First-principles data

gaseous SeCl(OtBu)⁺, doublet, cation of: (tert-butoxo)chloroselenium by ωB97X-D3(BJ) (remark: the ion is at best metastable) -> Hirshfeld atomic charge of Se 0.63 e, Hirshfeld atomic charge of Cl 0.10 e, Hirshfeld (stockholder) charge of the t-butoxy moiety 0.27 e, Hirshfeld spin on Se 0.64, Hirshfeld spin on Cl 0.13, Hirshfeld-integrated spin density ρ_s on the tert-butoxide group 0.23